When orthorhombic Mn2CoB2 (131) (Cmmm) is calculated with r2SCAN, the γ_surf is 2.71 J/m².
When tetragonal MoSi (110) (P4/nmm) is calculated with PBEsol, the γ_surf is 2.36 J/m².
We ran r2SCAN on cubic Nb6InBi (210) (Pm-3) and found that its γ_surf is 1.89 J/m².
We ran r2SCAN on orthorhombic SrRhSi2 (111) (Cmcm) and found that its γ_surf is 1.04 J/m².
When monoclinic TiSi2O6 (110) (C2/c) is calculated with r2SCAN, the γ_surf is 0.74 J/m².
We ran r²SCAN+rVV10 on hexagonal LiSrP (10-10) (P6_3/mmc) and found that its γ_surf is 0.81 J/m².
When the (011) surface of Ti3W13 (Amm2) is calculated with r2SCAN, the γ_surf is 3.58 J/m².
We ran r2SCAN on rhombohedral Mo2O3 (10-17) (R-3c) and found that its γ_surf is 2.44 J/m².
When rhombohedral ZnSnBiAs (01-12) (R3m) is calculated with r²SCAN+rVV10, the γ_surf is 0.48 J/m².
We ran r2SCAN on tetragonal PrMn2Ge2 (112) (I4/mmm) and found that its γ_surf is 1.25 J/m².
When the (352) face of vysotskite (PdS) (P4_2/m) is calculated with r²SCAN+rVV10 (remark: may be polar), the γ_surf is 1.21 J/m².
When tetragonal Zn2SnGeAs4 (121) (I-4) is calculated with r²SCAN+rVV10, the γ_surf is 0.86 J/m².
We ran PBEsol on A15 Nb3Sb (310) and found that its γ_surf is 2.33 J/m².
We ran r2SCAN on trigonal BaSb2O6 (11-22) (P-31m) and found that its γ_surf is 0.95 J/m².
We ran r2SCAN on monoclinic ZnSiAsP (22-3) (Cc) and found that its γ_surf is 0.91 J/m².
When hexagonal PrPdSn (10-11) (P-62m) is calculated with r2SCAN, the γ_surf is 1.16 J/m².
When triclinic Al11O15N (110) (P1) is calculated with r²SCAN+rVV10 (remark: may be polar), the γ_surf is 1.97 J/m².
When rhombohedral ScIn(BO3)2 (10-14) (R-3) is calculated with r2SCAN, the γ_surf is 0.94 J/m².
We ran r²SCAN+rVV10 on the (221) surface of In3GaBi4 (P-43m) and found that its γ_surf is 0.45 J/m².
We ran r2SCAN on tetragonal LaAu2Al2 (112) (P4/nmm) and found that its γ_surf is 1.16 J/m².
We ran r2SCAN on cubic HoIr (211) (Pm-3m) and found that its γ_surf is 1.76 J/m².
When monoclinic Pb3GeO5 (101) (P2_1) is calculated with r2SCAN, the γ_surf is 0.31 J/m².
We ran r2SCAN on the (113) surface of NbPd6Ag (P4/mmm) and found that its γ_surf is 1.70 J/m².
When hexagonal Ti2Sn (11-21) (P-62m) is calculated with r2SCAN, the γ_surf is 1.35 J/m².
We ran r2SCAN on tetragonal Hf2Sn (111) (I4/mcm) and found that its γ_surf is 1.55 J/m².
We ran PBEsol on hexagonal Y2In (11-24) (P6_3/mmc) (remark: perhaps lowered by a distortion) and found that its γ_surf is 1.11 J/m².
When monoclinic GaAlO3 (100) (C2/m) is calculated with r2SCAN, the γ_surf is 0.84 J/m².
When triclinic Ni8GeSi7 (-111) (P-1) (ISPIN = 1) is calculated with r2SCAN, the γ_surf is 1.72 J/m².
We ran r2SCAN on the (10-17) surface of NiSn(BO3)2 (R-3) and found that its γ_surf is 1.24 J/m².
We ran r2SCAN on rhombohedral Sc3Ni2 (3-1-24) (R-3) (ISPIN = 1) and found that its γ_surf is 1.44 J/m².
We ran r²SCAN+D4 on monoclinic As2Se6S (100) (C2/m) and found that its γ_surf is 0.28 J/m².
When monoclinic Mn8Ni9Al18Bi (110) (C2/m) is calculated with r2SCAN, the γ_surf is 1.36 J/m².